Calculated properties

## tetragonal Zr-Co-Ru compound Zr$_{5}$CoRu$_{4}$ (P4/mmm)
r2SCAN meta-GGA results
Co-site V$_{zz}$: 0.51 ×10²¹ V/m²
quadrupole asymmetry parameter for cobalt: 0.00
magnitude of the Co quadrupole coupling constant: 5.15 MHz
frequency of the uppermost Co NQR line: 1.10 MHz